formula  theory  remark  result
the gas-phase protolysis GeH4 + (CH3)3CNH2 → GeH3NHC(CH3)3 + H2  r²SCAN-D4//ωB97X-D3(BJ)  -  enthalpy of reaction at 298 K 12.7 kJ/mol
gas-phase ligand-exchange reaction WH2(CH3)4 + SiH4 → WH3(CH3)3 + SiH3CH3  ωB97M-V//ωB97X-D3(BJ)  not checked against measurements  enthalpy of reaction at 298 K -57.4 kJ/mol; Gibbs free energy of the products relative to the reactants at 100 °C and 1 bar -61.0 kJ/mol; Gibbs free energy of the products relative to the reactants at 200 °C and 1 bar -62.2 kJ/mol; Gibbs free energy of the products relative to the reactants at 300 °C and 1 bar -63.4 kJ/mol; Gibbs free energy of the products relative to the reactants at 400 °C and 1 bar -64.7 kJ/mol
gas-phase conversion of W(NH2)2Cl4 to W(NH2)3Cl3 via protonolysis by NH3 with release of HCl  PW6B95-D3(BJ)//ωB97X-D3(BJ)  the same calculation in ωB97M-V missed its lab check on transition metals' reaction enthalpies  enthalpy of reaction at 298 K 16.6 kJ/mol
gas-phase ligand-exchange reaction TaF5 + Ga(CH3)3 → Ta(CH3)F4 + Ga(CH3)2F  ωB97M-V//ωB97X-D3(BJ)  not checked against measurements  enthalpy of reaction at 298 K 34.0 kJ/mol; Gibbs free energy of the products relative to the reactants at 100 °C and 1 bar 26.2 kJ/mol; Gibbs free energy of the products relative to the reactants at 200 °C and 1 bar 24.1 kJ/mol; Gibbs free energy of the products relative to the reactants at 300 °C and 1 bar 21.9 kJ/mol; Gibbs free energy of the products relative to the reactants at 400 °C and 1 bar 19.8 kJ/mol